hybrid DFT (HSE06) gives a (110) slab of CrMo<sub>4</sub>V<sub>4</sub> (space group I4/mmm, tetragonal) (6.4 Å film) an electronic density of states near the Fermi level (within about 0.2 eV) of 0.808 states/eV per atom.
rVV10 gives Pt2Te2Se5S3 (space group P1) a v<sub>L</sub> (polycrystal) of 2.909 km/s, a S-wave velocity of the polycrystalline material of 1.558 km/s and a Debye characteristic temperature from elastic data of 179.4 K.